Calculated properties

formula	symmetry	system	functional	remark	result
Ba3 Bi4 Li4	C2/m, no. 12	$\mathrm{V_{Bi}}$ (q = 0) (6-fold site), 33-atom supercell, referenced to the pure elements	HSE06 hybrid DFT	doubtful: it includes the strain energy of another functional's geometry	E$_{form}$ 2.8 eV
ScNi2P2	I4/mmm	neutral Ni vacancy, 25-atom cell	vdW-DF2	-	near-Fermi-level density of states (DOS, window half-width ≈ 0.4 eV) 0.364 states/eV per atom
Pb2 Se1 Te1	I4$_1$/amd, no. 141	(110) surface, 8.9 Å slab	TASK	-	electron affinity χ 2.9 eV
Se1 Te5 Zn6	Cm, no. 8	-	HSE06 hybrid DFT	-	calculated largest energy gap near the Fermi level 1.893 eV; calculated HOMO-LUMO energy gap ΔE$_{HL}$ 1.893 eV